Calculated properties

With r²SCAN+rVV10, we obtain for tricarbonyl(trimethylenemethane)ruthenium adsorbed on a full inhibitor layer of butanethiol (bound by BuSH + OH* → C4H9S* + H2O; 5.8 per nm²) on (0001) facet of hexagonal La2O3 bearing 10.0 hydroxyl (OH) groups per square nanometer (1.20 nm² cell) (remark: the slab has a lower form; the surface has many forms, and lower ones may exist) a closest O···H contact, O of the molecule to H of an inhibitor of 2.57 Å, a precursor Ru height above the top non-hydrogen atom of the undisturbed layer of 2.9 Å and a total Bader charge of the adsorbed molecule of -0.01 e.

With r²SCAN+rVV10, we obtain for bis(acetylacetonato)dioxomolybdenum adsorbed on a full inhibitor layer of acetylacetone (enol) (bound by Hacac → C5H7O2* + ½ H2; 2.7 per nm²) on bare W(110) (1.48 nm² cell) a closest O···H contact, O of the molecule to H of an inhibitor of 2.31 Å, a precursor Mo height above the top non-hydrogen atom of the undisturbed layer of 2.7 Å and a total Bader charge of the adsorbed molecule of -0.06 e.

Calculations on MoO2Cl2 adsorbed on a full inhibitor layer of pinacolborane (bound by HBpin + H* → BC6H12O2* + H2; 2.7 per nm²) on amorphous Al2O3 with 7.2 OH per 100 Å² of surface (1.11 nm² cell) with r²SCAN+rVV10 (remark: one patch of a glass that a learned potential made; the slab has a lower form) yield a closest O···H contact, O of the molecule to H of an inhibitor of 2.31 Å, a precursor Mo height above the top non-hydrogen atom of the undisturbed layer of -1.1 Å and a total Bader charge of the adsorbed molecule of -0.01 e.

Calculations on tris(tert-butoxy)(hydroxy)silane adsorbed on a full inhibitor layer of aniline (bound by aniline → C6H6N* + ½ H2; 1.9 per nm²) on bare ruthenium(0001) (1.57 nm² cell) with r²SCAN+rVV10 yield a closest O···H contact, O of the molecule to H of an inhibitor of 2.25 Å, a closest H···N contact, H of the molecule to N of an inhibitor of 1.74 Å, a precursor Si height above the top non-hydrogen atom of the undisturbed layer of 2.5 Å and a total Bader charge of the adsorbed molecule of -0.08 e.

With r²SCAN+rVV10, we obtain for RuO4 adsorbed on a full inhibitor layer of (dimethylamino)dimethyl(octyl)silane (bound by SiMe2(nOct)(NMe2) + H* → SiC10H23* + C2H7N; 2.8 per nm²) on amorphous SiO2 with 4.1 OH per nm² (1.45 nm² cell) (remark: one patch of a glass that a learned potential made; the slab has a lower form) a closest O···H contact, O of the molecule to H of an inhibitor of 2.44 Å, a precursor Ru height above the top non-hydrogen atom of the undisturbed layer of -3.9 Å and a total Bader charge of the adsorbed molecule of -0.09 e.

Calculations on MoO2Cl2 adsorbed on a full inhibitor layer of butylphosphonic acid (bound by BuPO3H2 → PC4H10O3* + ½ H2; 5.4 per nm²), less one molecule per cell, on bare cobalt(0001) (1.47 nm² cell) with r²SCAN+rVV10 (remark: it binds more strongly between the inhibitors) yield a closest O···H contact, O of the molecule to H of an inhibitor of 2.43 Å, a precursor Mo height above the top non-hydrogen atom of the undisturbed layer of 0.7 Å and a total Bader charge of the adsorbed molecule of -0.29 e.

Calculations on Mo(CO)6 adsorbed on a full inhibitor layer of butanal (bound by butanal → C4H7O* + ½ H2; 5.6 per nm²), less one molecule per cell, on TiN(100) (clean surface) (1.78 nm² cell) with r²SCAN+rVV10 yield a closest O···H contact, O of the molecule to H of an inhibitor of 2.50 Å, a precursor Mo height above the top non-hydrogen atom of the undisturbed layer of 1.0 Å and a total Bader charge of the adsorbed molecule of -0.03 e.

With r²SCAN+rVV10, we obtain for MoO2Cl2 adsorbed on a full inhibitor layer of butanethiol (bound by BuSH → C4H9S* + ½ H2; 5.6 per nm²) on bare copper(110) (1.08 nm² cell) a closest O···H contact, O of the molecule to H of an inhibitor of 2.52 Å, a precursor Mo height above the top non-hydrogen atom of the undisturbed layer of 2.9 Å and a total Bader charge of the adsorbed molecule of -0.25 e.

Calculations on tricarbonyl(trimethylenemethane)ruthenium adsorbed on a full inhibitor layer of ethanol (bound by EtOH + OH* → C2H5O* + H2O; 5.7 per nm²), less one molecule per cell, on native cobalt oxide, modelled as wurtzite CoO(0001) with 5.7 bridging OH/nm² (1.40 nm² cell) with r²SCAN+rVV10 yield a closest O···H contact, O of the molecule to H of an inhibitor of 2.61 Å, a precursor Ru height above the top non-hydrogen atom of the undisturbed layer of 3.0 Å and a total Bader charge of the adsorbed molecule of -0.02 e.